Calculated properties

Calculations on tetragonal La3Ti2N3O4 [I-4m2] with LAK yield a hole eff. mass (directional harmonic avg.) of 0.620 mₑ.
Calculations on trigonal W3MoSe6Te2 [P3m1] (biaxially strained by -1.5% in the (0001) plane) with GLLB-SC yield a hole eff. mass (directional harmonic avg.) of 1.214 mₑ.
With GGA-PBE, we obtain for tetragonal YTaO4 [P-4m2] a hole eff. mass (directional harmonic avg.) of 1.405 mₑ.
Calculations on orthorhombic ZrO2 [Pbcn] (using the TiO2 cell parameters) with GGA-PBE (remark: doubtful) yield a hole eff. mass (directional harmonic avg.) of 1.099 mₑ.
Calculations on tetragonal RbCa2AsSe [I-4m2] with BLYP yield a hole eff. mass (directional harmonic avg.) of 1.363 mₑ.
Calculations on orthorhombic Na2Pd3Se4 [Fddd] with AM05 yield a hole eff. mass (directional harmonic avg.) of 0.948 mₑ.
With AM05, we obtain for orthorhombic LuYAl2O6 [Imm2] a hole eff. mass (directional harmonic avg.) of 0.989 mₑ.
With GGA-PBEsol, we obtain for monoclinic ScIn3Al2N6 [Cm] (remark: doubtful) a hole eff. mass (directional harmonic avg.) of 0.475 mₑ.
Calculations on GeSiO4 [I-4] (-2.4% biaxial strain in the (110) plane) with GGA-PBEsol (remark: doubtful) yield a hole eff. mass (directional harmonic avg.) of 3.576 mₑ.
Calculations on monoclinic Ga6AlN7 [C2/m] ((100) in-plane biaxial strain of +1%, no out-of-plane cell relaxation) with GGA-PBE (remark: doubtful) yield a hole eff. mass (directional harmonic avg.) of 0.746 mₑ.
With mBJ, we obtain for chalcopyrite MgSiP2 (biaxially strained by -1.5% in the (001) plane) a hole eff. mass (directional harmonic avg.) of 0.448 mₑ.
Calculations on monoclinic W3MoS4Se4 [Pm] (uniaxial [010] strain of +0.75%) with GFN1-xTB (tight binding) yield a hole eff. mass (directional harmonic avg.) of 0.748 mₑ, a strain-induced change in total energy of 0.521 meV per atom and an applied uniaxial stress (σ > 0 for tension) of 1.244 GPa.
With LAK, we obtain for tetragonal BaPbZr2O6 [P4/mmm] (remark: doubtful) a hole eff. mass (directional harmonic avg.) of 1.582 mₑ.
Calculations on monoclinic GeSi3O8 [C2/m] (biaxially strained by +1% in the (100) plane) with GGA-PBEsol yield a hole eff. mass (directional harmonic avg.) of 1.242 mₑ, a strain-induced change in total energy of 2.556 meV per atom and an average in-plane stress (σxx + σyy)/2 (tensile > 0) of 5.298 GPa.
Calculations on orthorhombic BaAg2ZrTe4 [Cmm2] (uniaxial [010] strain of +1%) with AM05 yield a hole eff. mass (directional harmonic avg.) of 0.578 mₑ.
With r2SCAN+rVV10, we obtain for orthorhombic HfGeSn2O8 [Pmm2] a hole eff. mass (directional harmonic avg.) of 1.710 mₑ.